## calcite-type BO$_3$Sc
DFT-r2SCAN results
electronic permittivity by r2SCAN: 3.63

## Cr$_3$SiV in #160, (11$\bar{2}$0) face
DFT-r2SCAN results
surface energy: 2.60 J/m²

## Cu$_6$LuO$_{22}$Ta$_7$ in #5, (111) face
r²SCAN+U results
surface energy: 1.21 J/m²

## CuPd3O4 in Pmna, temperature: 300
Boltzmann equation in PET-MAD, on a structure that the potential relaxed and DFT didn't results
share of the lattice thermal conductivity that is tunnelling between modes at 300 K by the Boltzmann equation in a learned potential: 1.00 %
share of the heat-carrying phonons' scattering that is by four-phonon collisions at 300 K by the Boltzmann equation in a learned potential: 7.0 %
free path beyond which half of the heat is carried at 300 K by the Boltzmann equation in a learned potential: 108.5 nm
lattice thermal conductivity along a at 300 K by the Boltzmann equation in a learned potential: 37.31 W/(m K)
lattice thermal conductivity along b at 300 K by the Boltzmann equation in a learned potential: 30.93 W/(m K)
lattice thermal conductivity along c at 300 K by the Boltzmann equation in a learned potential: 40.05 W/(m K)

## As$_4$CdHg in #20
DFT-HSE06 results
theoretical least direct gap: 0.59 eV

## B$_3$GdO$_6$ in #2
DFT-HSE06 results
static permittivity: 6.7

## MoSiW in #189
DFT-r2SCAN results
volume: 14.6 Å³ per atom

## MnO$_4$Pt$_3$ in #223
r²SCAN+U results
theoretical band gap: 0.00 eV